Q: What does PBEsol+U+V (U and V by linear response) give for Magnéli phase tetravanadium heptoxide (element: V)?
A: The maximum atomic moment m_max within PBEsol+U+V is 1.49 Bohr magnetons.

Task: estimate the PBEsol+U+V (U and V by linear response) result for nickel metavanadate (NiV2O6) (P-1) (element: Ni).
Answer: maximum atomic moment m_max within PBEsol+U+V 1.71 Bohr magnetons

Task: estimate the PBEsol+U+V (U and V by linear response) result for Ba2V3O9 (P2_1) (element: V).
Answer: maximum atomic moment m_max within PBEsol+U+V 0.73 Bohr magnetons

Task: estimate the PBEsol+U+V (U and V by linear response) result for Ti6Ga2O (Fm-3m) (element: Ti).
Answer: maximum atomic moment m_max within PBEsol+U+V 0.00 Bohr magnetons

Task: estimate the PBEsol+U+V (U and V by linear response) result for V3MoO6 (R3) (element: Mo).
Answer: maximum atomic moment m_max within PBEsol+U+V 1.65 Bohr magnetons

Q: What does PBEsol+U+V (U and V by linear response) give for V5O12 (P2_1/c) (element: V)?
A: The maximum atomic moment m_max within PBEsol+U+V is 0.76 Bohr magnetons.

Task: estimate the PBEsol+U+V (U and V by linear response) result for Sr3LaCo2O8 (Amm2) (element: Co).
Answer: maximum atomic moment m_max within PBEsol+U+V 2.82 Bohr magnetons